DFT results

* UMnAl2 (Cmcm): r²SCAN nearest neighbours (U–Mn) 2.01 Å, nearest neighbours (Mn–Al) 2.60 Å
* AgAsF<sub>6</sub> (P-31c): r2SCAN + SOC valence spin splitting 0.00 meV, valence spin splitting coefficient α 0.00 eV Å, conduction spin splitting 0.00 meV, conduction spin splitting coefficient α 0.00 eV Å